{"formula": "Cs3PbZn2F9", "sg": "P-3m1", "xc": "r2SCAN", "mean Bader atomic volume of cesium [Å³]": 30.3, "mean Bader atomic volume of lead [Å³]": 20.0, "mean Bader atomic volume of zinc [Å³]": 8.9, "mean Bader atomic volume of fluorine [Å³]": 14.0}
{"formula": "CsCuMnCl5", "sg": "C2/c", "xc": "r2SCAN+U+rVV10", "E_f [eV atom⁻¹]": -1.42}
{"formula": "TiNbCo2", "sg": "P4/mmm", "xc": "r2SCAN", "imaginary dielectric function ε2 (interband only) at 0.5 eV": 34, "imaginary dielectric function ε2 (interband only) at 0.75 eV": 31, "imaginary dielectric function ε2 (interband only) at 1 eV": 26, "imaginary dielectric function ε2 (interband only) at 1.25 eV": 22, "imaginary dielectric function ε2 (interband only) at 1.5 eV": 23, "imaginary dielectric function ε2 (interband only) at 2 eV": 22}
{"formula": "Ta4MoS8", "sg": "P63/mmc", "xc": "HSE06", "calculated band gap [eV]": 0.00}
{"formula": "CaMg2Ti2O7", "sg": "Imm2", "xc": "r2SCAN", "m*_DOS (electrons) [m_0]": 3.6, "electron effective density of states (Nc) at room temperature [cm⁻³]": 1.7e+20, "energy distance from the lowest conduction band to the next [eV]": 0.51, "effective mass of a hole (m*h) [m_0]": 1.8, "hole DOS effective mass [m_0]": 5.0, "VB effective density of states at room temperature [cm⁻³]": 2.8e+20}
{"formula": "Mg3Sn2", "sg": "R-3c", "xc": "r2SCAN", "mean Bader atomic volume of magnesium [Å³]": 8.4, "mean Bader atomic volume of tin [Å³]": 50.2}
{"formula": "C20H20I3N4O2Re", "sg": "P-1", "xc": "r2SCAN+rVV10", "energy separation between the two highest valence bands [eV]": 0.41}
{"formula": "Li2Cr(CO3)(PO4)", "sg": "P21", "xc": "r2SCAN+U", "conduction-band effective mass [m_0]": 18.00}
{"formula": "Sc5Fe2Te2", "sg": "Cmcm", "xc": "r2SCAN", "N(EF) [per eV per atom]": 0.43}
{"formula": "CaBi2O5", "sg": "Cmcm", "xc": "r2SCAN", "visible light transmission (VLT) through a 10 nm film [%]": 89, "energy width ΔE of the hyperbolic window [eV]": 0.99, "average interband ε₂ between 800 and 2500 nm": 2.6}
{"formula": "Fr2AuBr7", "sg": "I4/mmm", "xc": "r2SCAN+rVV10", "E above hull [meV/atom]": 0.0, "density ρ [g/cc]": 5.50, "formation energy per atom including spin-orbit coupling [eV atom⁻¹]": -0.965}
{"formula": "Cu2FeTi3(PO4)6", "sg": "P1", "xc": "r2SCAN+U", "E_f [eV atom⁻¹]": -2.49}
{"formula": "MgAl2Si2", "sg": "P-3m1", "xc": "r2SCAN", "ρλ product along the least favorable axis [×10⁻¹⁶ Ω m²]": 72.1}
{"formula": "RbPbBiO3", "sg": "P21/m", "xc": "r2SCAN shifted to the HSE06 gap", "static refractive index n(0)": 2.16, "high-frequency dielectric constant ε∞": 4.68, "optical constant n at 589 nm": 2.27, "optical birefringence (λ → ∞)": 0.138, "birefringence at 589 nm": 0.136, "E_onset (direct absorption, α = 1/μm) [eV]": 3.13}
{"formula": "LaAuTe2", "sg": "P-421m", "xc": "r2SCAN+rVV10", "conduction-band effective mass [m_0]": 0.26}
{"formula": "Y2Pd4ZnGe3", "sg": "P-4m2", "xc": "r2SCAN", "distance between the nearest palladium and germanium atoms [angstrom]": 2.40, "distance between the nearest palladium and zinc atoms [angstrom]": 2.51, "distance between the nearest yttrium and germanium atoms [angstrom]": 3.20}
{"formula": "GaSe2", "sg": "Pm", "xc": "r2SCAN+rVV10", "B0 [GPa]": 25}
{"formula": "NdTbH2I4", "sg": "P-6m2", "xc": "r2SCAN+rVV10", "mean Bader atomic volume of neodymium [Å³]": 18.7, "mean Bader atomic volume of terbium [Å³]": 16.5, "mean Bader atomic volume of hydrogen [Å³]": 8.4, "mean Bader atomic volume of iodine [Å³]": 42.0}
{"formula": "Cs3PrHo2S6", "sg": "C2/m", "xc": "r2SCAN+rVV10", "electron mass parallel to the b-axis [m_0]": 0.45, "effective mass mn* for electrons 3° away from the a axis [m_0]": 0.46, "conduction-band effective mass at 3° from the normal to the (001) plane [m_0]": 0.58}
{"formula": "Ba2La2Ge4O13", "sg": "C2/c", "xc": "r2SCAN", "shear elastic modulus [GPa]": 35.7, "Young's modulus (Y) [GPa]": 92.0, "Poisson's ratio ν": 0.29, "density ρ [g/cc]": 5.44, "bulk modulus [GPa]": 71.4, "universal anisotropy index A^U": 0.39}
{"formula": "Fe4Pd3Pt", "sg": "Pmma", "xc": "r2SCAN", "DOS at EF with SOC [per eV per atom]": 0.68}
{"formula": "BaMgPd2", "sg": "Pmmn", "xc": "r2SCAN", "unscreened Drude plasma energy [eV]": 3.66, "minimum unscreened plasma energy over polarizations [eV]": 2.10, "lowest plasmon energy [eV]": 6.46, "−Re(ε)/Im(ε) at a wavelength of 633 nm": 0.29, "percentage of solar radiation absorbed by an opaque slab [%]": 45, "visible light transmission (VLT) through a 10 nm film [%]": 41}
{"formula": "NaCa2TcH6", "sg": "Fm-3m", "xc": "r2SCAN", "mean Bader atomic volume of sodium [Å³]": 7.7, "mean Bader atomic volume of calcium [Å³]": 13.9, "mean Bader atomic volume of technetium [Å³]": 18.6, "mean Bader atomic volume of hydrogen [Å³]": 8.9}
{"formula": "MnFeSe4", "sg": "P2/m", "xc": "r2SCAN+rVV10", "B0 [GPa]": 39}
{"formula": "Cu2BrCl3", "sg": "C2/m", "xc": "HSE06", "calculated band gap [eV]": 1.85}
{"formula": "CaPbCdBr6", "sg": "P-31c", "xc": "r2SCAN+rVV10", "main component Vzz of the EFG tensor at Ca [×10²¹ V/m²]": 0.30, "asymmetry parameter of the electric field gradient at Ca": 0.00, "Ca quadrupolar coupling constant CQ (absolute value) [MHz]": 0.294, "position of the highest-frequency peak in the calcium NQR spectrum [MHz]": 0.063, "main component Vzz of the EFG tensor at Pb [×10²¹ V/m²]": 0.92, "asymmetry parameter of the electric field gradient at Pb": 0.00}
{"formula": "Y4SiSe3", "sg": "Pm-3m", "xc": "r2SCAN", "small-sphere absorption in water over the 400–700 nm range [μm²/μm³]": 21, "small-sphere absorption in water over the 700–1350 nm range [μm²/μm³]": 17}
{"formula": "TlFe(AsO4)2", "sg": "I-4m2", "xc": "r2SCAN+U", "average on-site plus induced spin moment μs per Fe [μ_B]": 5}
{"formula": "Gd2YTaO7", "sg": "Cmcm", "xc": "r2SCAN", "valence-band separation Ev1 − Ev2 within the VBM spin channel [eV]": 0.04}
{"formula": "YCrTiO6", "sg": "Cc", "xc": "r2SCAN+U", "E_f [eV atom⁻¹]": -2.87}
{"formula": "ScAu2Al2", "sg": "P4/nmm", "xc": "r2SCAN", "imaginary dielectric function ε2 (interband only) at 0.5 eV": 58, "imaginary dielectric function ε2 (interband only) at 0.75 eV": 32, "imaginary dielectric function ε2 (interband only) at 1 eV": 22, "imaginary dielectric function ε2 (interband only) at 1.25 eV": 19, "imaginary dielectric function ε2 (interband only) at 1.5 eV": 18, "imaginary dielectric function ε2 (interband only) at 2 eV": 15}
{"formula": "Ge2WF8", "sg": "P-1", "xc": "r2SCAN+U+rVV10", "electron occupation of the 4s subshell per germanium atom": 1.7, "band center ε_4s − E_VBM of occupied Ge states [eV]": -5.05, "electron occupation of the 4p subshell per germanium atom": 0.9, "band center ε_4p − E_VBM of occupied Ge states [eV]": -4.85, "electron occupation of the 5d subshell per tungsten atom": 3.3, "band center ε_5d − E_VBM of occupied W states [eV]": -3.99}